First-principles data

| formula | space group | case | theory | result |
|---|---|---|---|---|
| K2TiWN4 | I-4 | neutral Ti monovacancy (V_Ti), simulation box of 40 atoms | r2SCAN+D3(BJ)-ATM | net spin moment of the cell 4 μB; largest spin moment on one atom 0.526 μB |
| full-Heusler ScPd2Sn | - | Ti replacing Sc (Ti_Sc), on 1 of 8 sublattice sites | SevenNet-l3i5 (machine-learned potential) | substitution energy 0.9 eV |
| MgPb4S2Se3 | R3m | - | PBEsol | shear modulus (Hill average) 29.18 GPa; Young's modulus (Hill average) 75.01 GPa; elastic constant C11 90.61 GPa; elastic constant C12 37.62 GPa; elastic constant C13 45.08 GPa; elastic constant C33 86.85 GPa |
| TaNbVW | - | film, in (110) orientation,, ~11 Å thick, outermost Nb replaced by Ti | HSE12s | theoretical band gap 0.0 eV |